Calculated properties

the product complex of the gas-phase reaction Ru(EtCp)2 + Si(NH2)4 → Ru(NHSi(NH2)3)(EtCp) + EtCpH (singlet; second reactant: a molecular model of an amino group; surface modeled: silicon nitride; EtCpH: 1-ethylcyclopentadiene) was studied in PW6B95-D3(BJ)//ωB97X-D3(BJ) (remark: not checked against measurements), where its relative enthalpy at 298 K (vs. separated reactants) equals 163.0 kJ mol⁻¹.